Simulation summary

rev-vdW-DF2 predicts that the reaction NbI5* + H* → NbI4* + HI* on Si-terminated NbSi2(10-12) (remark: this method puts whole depositions too far uphill; the surface itself rearranges) has a reaction energy at infinite separation of the adsorbed species of 0.33 eV.
r2SCAN+rVV10//rev-vdW-DF2 predicts that the reaction H2* + Cl* → HCl* + H* on Ir(111) precovered with 5.8 I per nm² (1.03 nm² cell) (remark: not checked against measurements; an adsorbed state may be short-lived; only a state on top of the layer, and a chemisorbed one may have been missed) has a reaction energy at infinite separation of the adsorbed species of -0.08 eV.
rev-vdW-DF2//r2SCAN+rVV10 predicts that the reaction HfCpCl3 → Hf(C5H5)Cl2* + Cl* (HfCpCl3 = trichloro(cyclopentadienyl)hafnium) on clean (110) facet of Mo (A = 1.12 nm² per cell) (remark: not checked against measurements) has a ΔE_r for forming the adsorbed products from the non-interacting reactants of -3.13 eV.
r2SCAN on r2SCAN+rVV10 geometries gives the reaction Si-O + H2O → Si-OH + H-O of one molecule with one Si-O bond in organosilicate glass (SiCOH) with CH2 as a quarter of its bridges (modelled as Si32C16O48H32) (at one 1.63 Å bond picked as typical, with the attacked Si bonded to 2 O and 2 C, and the leaving O to 2 Si at an angle of 145° to the bond) (remark: the same calculation in r2SCAN+rVV10 missed its lab check on reaction energies; the glass is a bond-switching model) an overall reaction energy from the free gas molecule and guest-free glass to the product (negative if downhill) of 1.01 eV.
optB88-vdW//rev-vdW-DF2 predicts that the reaction Ti(CH3NCH2)(N(CH3)2)3* → Ti(N(CH3)2)3* + CH3NCH2* on Si-terminated TiSi(210) (axes b < c < a) (remark: this method puts whole depositions too far uphill) has a reaction energy at infinite separation of the adsorbed species of -0.79 eV.
HSE06-D3(BJ)//r2SCAN+rVV10 predicts that the reaction O-[C4H12NSi]* + Ru(EtCp)(NC4H4) → O-Ru(NC4H4)* + [C4H12NSi]EtCp (Ru(EtCp)(NC4H4) = (ethylcyclopentadienyl)(pyrrolyl)ruthenium) at a full inhibitor layer of bis(dimethylamino)dimethylsilane (bound by SiMe2(NMe2)2 + H* → SiC4H12N* + C2H7N; 2.1 per nm²) on amorphous SiO2 with 4.1 OH per nm² (1.45 nm² cell) (remark: not checked against measurements; one patch of a glass that a learned potential made; the slab has a lower form) has a ΔE_r for forming the adsorbed products from the non-interacting reactants of 2.84 eV and a reaction energy from the separated reactants to the separated products of 3.69 eV.
optB88-vdW//r2SCAN+rVV10 predicts that the reaction Mo(CO)6 → MoC6O6(NH2)* (in which the surface's Si-N bond parts, with what it took from the surface in brackets) on non-crystalline Si₃N₄ with 4.3 surface NH₂ and 4.3 surface NH per square nanometer (A = 1.16 nm² per cell) (remark: not checked against measurements; its edge-sharing tetrahedra may be unusually reactive; one patch of a glass that a learned potential made; the slab has a lower form) has a reaction energy with the products still adsorbed and the surface annealed, referenced to the separated reactants of -0.62 eV.
RPBE//rev-vdW-DF2 predicts that the reaction SiOC(CH3)(CHC(CH3)(O))* → acac* + Si* on Ni/Si-terminated NiSi(111) (acac: acetylacetonate) (remark: not checked against measurements; the surface itself rearranges) has a reaction energy at infinite separation of the adsorbed species of -0.32 eV.
optB88-vdW//rev-vdW-DF2 predicts that decomposition of adsorbed CHCCC to adsorbed CCC and adsorbed CH on Al-terminated θ-CuAl₂(001) (remark: not checked against measurements; the surface itself rearranges) has a reaction energy at infinite separation of the adsorbed species of -0.06 eV.
optB88-vdW//rev-vdW-DF2 gives the reaction Mo((CH3)3CN)2(N(CH3)2)2* → Mo((CH3)3CN)(N(CH3)2)2* + (CH3)3CN* on Si-terminated hexagonal MoSi2(10-11) (remark: this method puts whole depositions too far uphill) a reaction energy at infinite separation of the adsorbed species of -1.40 eV.
RPBE//rev-vdW-DF2 predicts that the reaction Rh(cyclo[CCHCHCHCH])(cod)* → Rh(cod)* + cyclo[CCHCHCHCH]* on Rh(111) (cod: 1,5-cyclooctadiene) (remark: this method puts whole depositions too far uphill) has a reaction energy at infinite separation of the adsorbed species of 0.36 eV.
HSE06-D3(BJ)//r2SCAN+rVV10 predicts that the reaction O-H* + Hf(MeCp)2Me(OMe) → O-Hf(MeCp)2(OMe)* + CH4 (Hf(MeCp)2Me(OMe) = methoxo(methyl)bis(methylcyclopentadienyl)hafnium) on amorphous TiO₂ with 4.1×10¹⁴ OH/cm² (A = 1.46 nm² per cell) (remark: not checked against measurements; one patch of a glass that a learned potential made) has a ΔE_r for forming the adsorbed products from the non-interacting reactants of -3.41 eV, a reaction energy from the separated reactants to the separated products of -3.05 eV and a product desorption energy of 0.35 eV.
RPBE//rev-vdW-DF2 predicts that the reaction TiF* + H* → Ti* + HF* on Si-terminated C54-TiSi2(111) (remark: this method puts whole depositions too far uphill) has a reaction energy at infinite separation of the adsorbed species of 2.07 eV.
r2SCAN+rVV10//rev-vdW-DF2 predicts that the reaction CH3C(C)CHC(C)C* → CH3C(C)CHCC* + C* on Ru(0001) (remark: not checked against measurements) has a reaction energy at infinite separation of the adsorbed species of -0.35 eV.
RPBE//rev-vdW-DF2 gives the reaction Al(N(CH3)2)2* → Al(N(CH3)2)* + N(CH3)2* on Al/Ir-terminated IrAl(110) (remark: this method puts whole depositions too far uphill) a reaction energy at infinite separation of the adsorbed species of 0.31 eV.
r2SCAN+rVV10//rev-vdW-DF2 gives the reaction Cu(Cp)* + O* → Cu* + cyclo[CH(O)CHCHCHCH]* on Cu(111) (remark: this method puts whole depositions too far uphill) a reaction energy at infinite separation of the adsorbed species of 0.94 eV.